Computed values

crystal; system; functional; remark; core-level O 1s binding energy (from the vacuum level of the adsorbate-free surface, calibrated to one measured line) [eV]; core-level O 1s binding-energy shift (relative to the substrate's own line) [eV]
clean monoclinic HfO2(-111) slab; "surface O atom (bonded to 3 Hf, and to Hf of the adsorbate; 0.4 Å below the adsorbate-free surface's top heavy atom) beside intact adsorbed Hf(NEtMe)4, coverage 0.76 per nm²"; HSE06 ΔSCF on r²SCAN+rVV10 geometries; its lab check passed, but had no case like this; 535.25; -0.24